Calculated properties

* Sr2HfTiO6 (space group P4/mcc): DFT (PBE) (remark: doubtful) harmonic average of the effective mass of holes over crystal directions 2.088 m0
* W4S5Te3 (space group Pm), at 4 GPa: PBE+D3(BJ) harmonic average of the effective mass of holes over crystal directions 1.063 m0
* La2Y2Lu2O9 (space group P3m1), +1.2% uniaxial strain along [0001]: DFT (PBE) (remark: doubtful) harmonic average of the effective mass of holes over crystal directions 6.904 m0
* Ga7P6As (space group Imm2), +1% uniaxial strain along [100]: DFT (PBE) harmonic average of the effective mass of holes over crystal directions 0.182 m0, E(ε) − E(0) 0.812 meV/atom, uniaxial stress (+ tensile, − compressive) 1.240 GPa
* open-framework Si (Si24), +3% biaxial strain in the (100) plane: DFT (PBEsol) harmonic average of the effective mass of holes over crystal directions 0.293 m0, E(ε) − E(0) 22.41 meV/atom, ⟨σ_∥⟩ (tension positive) 5.319 GPa [experimental value: unstrained Si (diamond, Fd-3m): hole mass = 0.5 m_e (298 K)]
* GeC3O8 (space group C2), +4.5% biaxial strain in the (001) plane, other dimensions held: DFT (r2SCAN) harmonic average of the effective mass of holes over crystal directions 2.160 m0, ⟨σ_∥⟩ (tension positive) 8.207 GPa
* SnPtS4 (space group C2/m): DFT (PBE) (remark: doubtful) harmonic average of the effective mass of holes over crystal directions 0.594 m0
* h-BN (space group P63/mmc), +2% uniaxial strain along [11-20]: DFT-LDA (remark: doubtful) harmonic average of the effective mass of holes over crystal directions 1.003 m0
* Sr2TiSnO6 (space group P4/mmm): PBE+U (remark: doubtful) harmonic average of the effective mass of holes over crystal directions 1.153 m0
* Ca2ZrTiO6 (space group P4/mmm): DFT (r2SCAN) (remark: doubtful) harmonic average of the effective mass of holes over crystal directions 1.461 m0
* LaYSc2O6 (space group P-3m1): RPBE harmonic average of the effective mass of holes over crystal directions 1.661 m0
* GeC (space group R-3m): DFT (PBE) harmonic average of the effective mass of holes over crystal directions 0.289 m0, G_VRH 128.0 GPa, Young's modulus (Voigt–Reuss–Hill average) 298.7 GPa, elastic constant C11 358.1 GPa, elastic constant C12 59.52 GPa
* Pb4SSe3 (space group P-6m2): SCAN harmonic average of the effective mass of holes over crystal directions 0.259 m0
* Si2GeO6 (space group C2), +2.4% biaxial strain in the (001) plane: DFT (PBEsol) (remark: doubtful) harmonic average of the effective mass of holes over crystal directions 3.123 m0
* HfSiC2 (space group R3m): RPBE (remark: doubtful) harmonic average of the effective mass of holes over crystal directions 1.178 m0
* Pb4Hg4S7Se (space group Cm): DFT (PBEsol) (remark: doubtful) harmonic average of the effective mass of holes over crystal directions 0.581 m0
* SnSi4C5 (space group Cm), -1% uniaxial strain along [010]: GFN1-xTB (tight binding) (remark: doubtful) harmonic average of the effective mass of holes over crystal directions 0.919 m0
* BaSrTi2O6 (space group P4/mmm): DFT (PBE) (remark: doubtful) harmonic average of the effective mass of holes over crystal directions 1.110 m0
* SrHfCO (space group P3m1): DFT (PBEsol) harmonic average of the effective mass of holes over crystal directions 1.356 m0
* MgHfO3 (space group R-3): DFT (PBE) (remark: doubtful) harmonic average of the effective mass of holes over crystal directions 2.442 m0
* Zr3GeO8 (space group Pmm2): rSCAN (remark: doubtful) harmonic average of the effective mass of holes over crystal directions 2.144 m0
* HfZr3O8 (space group Amm2), -3% biaxial strain in the (001) plane, other dimensions held: DFT (PBE) (remark: doubtful) harmonic average of the effective mass of holes over crystal directions 1.172 m0
* Ga7BN8 (space group Pm): DFT (r2SCAN) harmonic average of the effective mass of holes over crystal directions 0.534 m0
* CdCu3SnSiO8 (space group R3m): DFT (PBEsol) (remark: doubtful: the gap is so narrow that the bands may be inverted) harmonic average of the effective mass of holes over crystal directions 1.881 m0
* GaBAsSb (space group R3m): PBE+D3 harmonic average of the effective mass of holes over crystal directions 0.138 m0, G_VRH 57.25 GPa, Young's modulus (Voigt–Reuss–Hill average) 137.1 GPa, elastic constant C11 156.5 GPa, elastic constant C12 34.44 GPa
* In4Ga2P3As3 (space group Cm), -1.5% biaxial strain in the (001) plane: SCAN harmonic average of the effective mass of holes over crystal directions 0.122 m0
* ZrSi2O6 (space group C222), on the lattice of GeSi2O6: DFT (PBE) harmonic average of the effective mass of holes over crystal directions 2.422 m0
* LiGaS2 (space group R3m): RPBE harmonic average of the effective mass of holes over crystal directions 0.862 m0
* willemite-II Si3N4 (space group I-43d), -1.2% biaxial strain in the (111) plane: GFN1-xTB (tight binding) (remark: doubtful) harmonic average of the effective mass of holes over crystal directions 2.359 m0
* Rb2N2O3Se2S (space group Pm), +1.6% biaxial strain in the (001) plane, other dimensions held: DFT (PBEsol) (remark: doubtful) harmonic average of the effective mass of holes over crystal directions 3.237 m0
* SrZrO3 (space group R3m): LAK harmonic average of the effective mass of holes over crystal directions 1.398 m0
* SnSSe (space group P-3m1), +0.5% biaxial strain in the (0001) plane: r2SCAN+rVV10 (remark: doubtful) harmonic average of the effective mass of holes over crystal directions 0.585 m0